Simulation summary

Compound	System	Theory	Remark	Common logarithm of the forward reaction rate coefficient (per second, from the adsorbed state) at 250 °C
amorphous SiO2 film surface with an areal OH density of 4.1/nm²	reaction BuNH2 → C4H10N* + H* (by N-H scission, opening one of the surface's Si-O bonds; BuNH2 = butylamine), 1.45 nm² cell, gas at 10 Pa	transition-state theory on ωB97M-V//r²SCAN+rVV10	r2SCAN+rVV10 missed its lab check on sticking probabilities; one patch of a glass that a learned potential made; the slab has a lower form; with estimated vibrations	-2.0